amorphous In-Ga-Zn oxide (In:Ga:Zn = 2:1:3), O atom (bonded to 1 In and 4 Zn; 2.83 Å from the defect) at interstitial H (charge -1; as H on metal; nearest metals Zn at 1.7 Å, Zn at 1.9 Å, Zn at 2.5 Å, Zn at 2.8 Å and Zn at 3.1 Å) | DFT (r2SCAN) (remark: such values missed their lab check; a learned potential made the glass; usually not the lowest form at this charge; includes a lasting rearrangement of the glass) | quadrupole coupling C_Q of ¹⁷O 1.71 MHz | field-gradient asymmetry η 0.59
amorphous indium zinc oxide with an atomic In:Zn ratio of 1:5, O atom (bonded to 2 In and 2 Zn; 3.23 Å from the defect) at interstitial H (charge -1; as a hydroxyl; nearest metals Zn at 2.0 Å, Zn at 2.3 Å, Zn at 2.5 Å, Zn at 2.5 Å and Zn at 2.8 Å) | DFT (r2SCAN) (remark: not checked against measurements; a learned potential made the glass; it may ionize in a larger cell; metals trap two of the electrons, and in HSE06 such forms are almost never as stable as charge +1; without the cell's charged background, about 0.2 eV higher per unit of positive charge; with the core hole its sign may differ) | initial-state O 1s binding-energy shift (relative to its element's mean in the defect-free film) 0.10 eV | initial-state O 1s binding-energy shift (relative to the same atom without the defect) 0.03 eV
near-interfacial H_i defect in an a-La2O3/a-SiO2 stack, charge-dependent bonding (+1: 1 La + 1 O, -1: 3 La), 3.0 Å within a-La2O3 from interface 2 | hybrid DFT (HSE06) (remark: one site in one model; its depth differs with its charge) | net spin moment (charge state -1) 0.00 μB | length of the H atom's shortest bond, to La (charge state -1) 2.267 Å | intrinsic atomic orbital (IAO) charge of the H atom (charge state -1) -0.25 e
bixbyite In2O3, nearest-neighbor Al_In–N_O pair, charge +2, spin 1/2, on the In site with 6 O at a mean 2.19 Å, about C1 symmetry, nucleus: In with 6 O at 2.10 to 2.28 Å, 3.18 Å from the atom with the most spin | hybrid DFT (HSE06) | quadrupole coupling eQVzz/h of ¹¹⁵In 197 MHz | field-gradient asymmetry η 0.45 | net spin on the atom (in its Voronoi cell) 0.005 electrons | net s spin on the atom (in its PAW sphere) 0.002 electrons | net p spin on the atom (in its PAW sphere) 0.003 electrons | net d spin on the atom (in its PAW sphere) 0.002 electrons
the aqueous reaction HOCl + H16Si10 (SMILES [SiH2]1[SiH]2[SiH2][SiH]3[SiH2][SiH]1[SiH2][SiH]([SiH2]2)[SiH2]3) → HCl + H16OSi10 (SMILES O[SiH]1[SiH]2[SiH2][SiH]3[SiH2][SiH]([SiH2]2)[SiH2][SiH]1[SiH2]3), undissociated molecules at 1 mol/L in pure water, no explicit solvent | r²SCAN-D4/SMD//B3LYP-D4 (remark: checked against only a few measurements) | Gibbs energy of reaction at 25 °C -315.8 kJ/mol
the reaction Mo(PF3)6* → Mo(PF3)5* + PF3* on Mo(110) precovered with 4.6 N per nm², 1.75 nm² cell | r²SCAN+rVV10//rev-vdW-DF2 (remark: the same calculation in rev-vdW-DF2 missed its lab check on clean surfaces' barriers; the layer rearranges into a higher form than its reference, and a lower one may exist; the search may have missed a lower arrangement of the layer; only an estimate, as no saddle converged) | activation barrier from the adsorbed reactant 2.00 eV | energy of the transition state relative to the gas-phase reactant 1.22 eV
cyclo[C(CHC)CHCHCHCH] adsorbed on Al/Ru-terminated RuAl(110) | r²SCAN+rVV10//rev-vdW-DF2 (remark: the same calculation in rev-vdW-DF2 missed its lab check; the slab's lower magnetic state isn't used) | formation energy (against CH4(g) and H2(g)) 7.46 eV
amorphous indium zinc oxide with an atomic In:Zn ratio of 1:2, In atom (bonded to 5 O; 2.98 Å from the defect) at an O vacancy holding one H (charge -1; as H on metal; the missing O was bonded to 5 Zn; nearest metals Zn at 1.8 Å, Zn at 1.9 Å, Zn at 2.1 Å, Zn at 2.2 Å and Zn at 2.3 Å) | DFT (r2SCAN) (remark: such values missed their lab check, which had only other elements; a learned potential made the glass; it may ionize in a larger cell; metals trap two of the electrons, and in HSE06 such forms are almost never as stable as charge +1; the sign means little, as η is near 1) | quadrupole coupling C_Q of ¹¹⁵In -116 MHz | field-gradient asymmetry η 0.93
hydroxylated α-Al2O3(0001), with 15.3 bridging OH per nm², C atom (in a molecule with no bond to the surface; bonded to 3 H and N; one of 4 alike) of intact adsorbed SiMe2(NMe2)2, coverage 0.73 per nm² | r²SCAN+rVV10 | shortest bond length C-H 1.09 Å | longest bond length C-H 1.10 Å | bond length C-N 1.46 Å | height above the adsorbate-free surface's top heavy atom 2.8 Å
bare, unpassivated (001) surface of the C54 polymorph of TiSi2, N atom (bonded to 2 C and Hf) of intact adsorbed HfCp(NMe2)3, surface coverage 0.64 nm⁻² | PBEsol ΔSCF on r²SCAN+rVV10 geometries (remark: not checked against measurements; the thin slab distorts; the surface is metastable, as it has a lower form; partly dissociated, with a bond stretched by over 18%; at best metastable, as a reacted form is lower; the hole is probably overscreened in this small cell; a charge-transfer final state, so the main line may lie higher) | core-level N 1s binding-energy shift (relative to N bonded to 2 C and Hf in gaseous HfCp(NMe2)3, a mean over 3 such atoms, after adding the adsorbate-free surface's work function) -0.97 eV
amorphous indium gallium oxide with an atomic In:Ga ratio of 3:1, O atom (bonded to 4 In; 3.38 Å from the defect) at an O vacancy holding one H (charge -1; as H on metal; the missing O was bonded to 4 In; nearest metals In at 2.0 Å, In at 2.3 Å, In at 2.3 Å, In at 2.3 Å and In at 3.6 Å) | LAK on r²SCAN geometries (remark: such values missed their lab check; a learned potential made the glass; it may ionize in a larger cell; metals trap two of the electrons, and in HSE06 such forms are almost never as stable as charge +1) | quadrupole coupling C_Q of ¹⁷O -1.55 MHz
0.5 ML O(3-fold hollow)/W(110)-(2×1), C atom (in C2H5Zn; bonded to 2 H, C and Zn) of the adsorbed product of the step ZnEt2 → ZnEt* + Et*, surface coverage 0.88 nm⁻² | PBEsol ΔSCF on r²SCAN+rVV10 geometries (remark: not checked against measurements; the product may have lower forms) | core-level C 1s binding-energy shift (relative to C bonded to 2 H, C and Zn in gaseous ZnEt2, after adding the adsorbate-free surface's work function) -1.14 eV
rhombohedral LiNbO3 [R3c, No. 161], Bi_Nb defect, at the chemical-potential limit giving the lowest formation energy, Δμ(Bi) = -1.72 eV, Δμ(Nb) = -7.72 eV (elemental references) | r²SCAN with HSE06 band edges (remark: not checked against measurements) | formation energy with Fermi level at valence band top (charge 0) 1.56 eV | formation energy with Fermi level at valence band top (charge -1) 4.53 eV | formation energy with Fermi level at valence band top (charge -2) 7.21 eV | formation energy with Fermi level in mid gap 1.56 eV
the reaction Al(CH3)2Cl* → Al(CH3)2* + Cl* on Al-terminated γ-TiAl(110) precovered with 3.7 CH3CH(CH3)O per nm², 1.37 nm² cell | RPBE//rev-vdW-DF2 (remark: an adsorbed state may be short-lived; the layer rearranges into a higher form than its reference, and a lower one may exist; the search may have missed a lower arrangement of the layer; no saddle, as the path falls straight to the products; the reactant is unbound in this method, so this means little) | energy of the proposed path's top above the adsorbed reactant 1.11 eV
rutile SnO2 [P42/mnm], Ga on Sn's site next to N on O's site, charge -1, spin 1/2, about C2v symmetry, nucleus: O with 3 Sn at 2.05 to 2.07 Å, 3.22 Å from the atom with the most spin, mean of 2 alike | r²SCAN on HSE06 geometries | quadrupole coupling eQVzz/h of ¹⁷O 6.09 MHz | net spin on the atom (in its Voronoi cell) -0.004 electrons
layered hexagonal (held flat) AlN with Be on 18.8% of the cation sites and compensating vacancies on 6.25% of the N sites, stress-free, one quasi-random Al39Be9N45 cell | r²SCAN+rVV10 | volume per cation site 18.83 Å³ | c/a ratio 1.248